crystal, symmetry, case, method, remark, result, observed
monoclinic Y6InGaN8, C2/m, -, PBEsol, doubtful, average electron effective mass 0.31 m_0, -
orthorhombic Hf3Ti5Si8, Pmm2, at 5 GPa, optB88-vdW, -, mean density of states in a window of roughly ±0.4 eV centred on EF 0.509 states/eV per atom, -
trigonal ZrGe2SiO8, P3, -, PBEsol, -, crystal density 2.802 g/cm3; average nearest-neighbour interatomic distance 1.707 Å; a-axis lattice constant 5.319 Å; lattice parameter c 9.495 Å; avg. NN distance at the Zr site (4 neighbors) 1.949 Å, -
δ′-LiAl3, Pm-3m, +2.25% shear strain between [001] and [110], PBE, -, min. optical phonon freq. at Γ (imag. as negative) 204.9 cm^-1, -
ZrTiO4, P-4m2, at 2.5 GPa, rSCAN, -, volume per atom 10.4 A^3/atom, -
cubic Zn4Te3S, P-43m, ε_biax = -2.4% in the (001) plane, PBEsol, -, volume per atom 25.0 A^3/atom, -
trigonal Y2Sc3AlN6, P3m1, ε_biax = +0.5% in the (0001) plane, PET-OMat-S (machine-learned potential), -, total energy per atom referenced to zero strain 0.801 meV/atom; ⟨σ∥⟩ (tension positive) 2.100 GPa, -
pyrite-type TiO2, -, -, PET-OMat-S (machine-learned potential), without LO-TO splitting, ω_max(Γ) 656 cm^-1, "TiO2 (rutile, P42/mnm): highest zone-centre phonon = 826 cm⁻¹ (single crystal, B2g mode)"